Calculated properties

At the vdW-DF-cx level, Pb2TaS2 (space group R-3m) shows a ρ of 9.53 g/cc and a total DOS at the Fermi energy of 0.605 per eV per atom. According to DFT (r2SCAN), rhombohedral GeLi₂O₆W (space group R3, #146) has a ρ of 6.45 g/cc, a decomposition energy (negative if stable) of 53 meV per atom and an atomisation energy per atom of 5.39 eV/atom. According to r2SCAN+rVV10, wurtz-stannite Ag₂CdS₄Sn has a ρ of 4.94 g/cc, a decomposition energy (negative if stable) of 8 meV per atom and an atomisation energy per atom of 3.37 eV/atom. Experiment gives Ag2CdS4Sn (orthorhombic) a density of 4.9521 g/cm³ (X-ray density). At the r2SCAN+rVV10 level, half-Heusler LiMgP (space group F-43m, #216) shows a ρ of 1.94 g/cc, a decomposition energy (negative if stable) of -92 meV per atom and an atomisation energy per atom of 3.23 eV/atom. At the DFT (r2SCAN) level, rhombohedral CuF₃ (copper fluoride) (space group R-3c, #167) shows a ρ of 4.53 g/cc, a decomposition energy (negative if stable) of -160 meV per atom and an atomisation energy per atom of 3.30 eV/atom. According to DFT (r2SCAN), trigonal AcHSi₂ (space group P3m1, #156) has a ρ of 6.41 g/cc, an atomisation energy per atom of 4.18 eV/atom and a total DOS at the Fermi energy of 0.354 per eV per atom. According to DFT-PBEsol, Ba2YAsO6 (space group Fm-3m) has a ρ of 6.54 g/cc. At the DFT (r2SCAN) level, YIr3GaSi (space group P-6m2) shows a ρ of 12.77 g/cc, a decomposition energy (negative if stable) of 44 meV per atom, an atomisation energy per atom of 6.37 eV/atom and a total DOS at the Fermi energy of 0.35 per eV per atom. According to r2SCAN+rVV10, tetragonal intermetallic La₂AcCd (space group P4/mmm, #123) has a ρ of 7.62 g/cc, an atomisation energy per atom of 3.53 eV/atom and a total DOS at the Fermi energy of 1.18 per eV per atom. According to DFT (r2SCAN), cubic intermetallic BaPt (space group Pm-3m, #221) has a ρ of 9.84 g/cc, a decomposition energy (negative if stable) of 110 meV per atom, an atomisation energy per atom of 4.64 eV/atom and a total DOS at the Fermi energy of 0.01 per eV per atom. At the DFT (r2SCAN) level, Cs2Ti2O5 (space group C2/m) shows a ρ of 4.54 g/cc, a decomposition energy (negative if stable) of -16 meV per atom and an atomisation energy per atom of 5.67 eV/atom. At the DFT (r2SCAN) level, Th3Si3PH2 (space group P-62m) shows a ρ of 7.79 g/cc, an atomisation energy per atom of 5.15 eV/atom and a total DOS at the Fermi energy of 0.167 per eV per atom.